First-principles data

## CuAu-I ordered In0.5Ga0.5As [P-4m2, No. 115], nearest-neighbor C_As–H_i pair, In and Ga in alternate (001) planes (the real alloy is mostly random), charge 0, Cs symmetry, local vibrational mode: the 2nd highest of 6, a bend or wag of H across its bond to C
r²SCAN results
remark: the structure may be metastable in r2SCAN
share of the mode's kinetic energy (on the defect's H): 0.86
share of the mode's kinetic energy (on the defect's C): 0.13
angle of the motion from the c axis (for the defect's H): 39 degrees

## HfO2 [Pca21], Mg on Hf's site next to N on O's site, charge +3, at a 3-fold site of O, C1 symmetry, local vibrational mode: the 2nd highest of 3, an asymmetric O-N-O stretch
r²SCAN results
share of the mode's kinetic energy (on the defect's N): 0.62
share of the mode's kinetic energy (on an O 1.26 Å from the defect's N): 0.19
share of the mode's kinetic energy (on an O 1.27 Å from the defect's N): 0.18

## wurtzite GaN [P63mc], Be on Ga's site next to P on N's site, charge +1, C1 symmetry, local vibrational mode: the 5th highest of 8, mostly of atoms other than the defect's Be, in a phonon gap
r²SCAN results
share of the mode's kinetic energy (on a P 2.14 Å from the defect's Be): 0.64
share of the mode's kinetic energy (on a nearby Ga, the higher in share of 2 such): 0.09
share of the mode's kinetic energy (on a nearby Ga, the lower in share of 2 such): 0.07
share of the mode's kinetic energy (on the defect's Be): 0.05
share of the mode's kinetic energy (on an N 1.68 Å from the defect's Be, the higher in share of 2 such): 0.04
share of the mode's kinetic energy (on an N 1.68 Å from the defect's Be, the lower in share of 2 such): 0.03

## bixbyite In2O3 [Ia-3, No. 206], nearest-neighbor Si_In–Ti_In pair, charge +2, C1 symmetry, local vibrational mode: the 3rd highest of 5 found about its light atoms
r²SCAN results
share of the mode's kinetic energy (on the defect's Si): 0.44
share of the mode's kinetic energy (on an O 1.69 Å from the defect's Si, the higher in share of 2 such): 0.28
share of the mode's kinetic energy (on an O 1.70 Å from the defect's Si): 0.10
share of the mode's kinetic energy (on an O 1.69 Å from the defect's Si, the lower in share of 2 such): 0.07
angle of the motion from a ⟨110⟩ direction (for the defect's Si): 16 degrees

## molybdenite (MoS2) [P63/mmc, No. 194], nearest-neighbor V_S–H_i pair, 2H polytype, at the measured lattice, charge +1, C3v symmetry, local vibrational mode: the highest of 2
r²SCAN results
share of the mode's kinetic energy (on the defect's H): 0.99
angle of the motion from the c axis (for the defect's H): 0 degrees

## zircon-type HfSiO4, nearest-neighbor Si_Hf–Si_Hf pair, charge +3, C1 symmetry, local vibrational mode: the 2nd highest of 4 found about its light atoms, in a phonon gap
r²SCAN results
remark: further local modes may be missing
share of the mode's kinetic energy (on an O 1.60 Å from the defect's Si, the lower in share of 2 such): 0.02

## 4H-SiC, nearest-neighbor Mg_Si–Ti_Si pair, 4H polytype, charge -1, C1 symmetry, local vibrational mode: the 3rd highest of 4, mostly of atoms other than the defect's Mg, in a phonon gap
r²SCAN results
share of the mode's kinetic energy (on a C 2.06 Å from the defect's Mg): 0.59
share of the mode's kinetic energy (on the defect's Mg): 0.08
share of the mode's kinetic energy (on a nearby Ti): 0.07

## cubic Sc2O3 [Ia-3, No. 206], nearest-neighbor V_O–H_i pair, charge +1, C1 symmetry, local vibrational mode: the highest of 3
r²SCAN results
remark: the H fills the vacancy
share of the mode's kinetic energy (on the defect's H): 0.97
angle of the motion from a ⟨110⟩ direction (for the defect's H): 22 degrees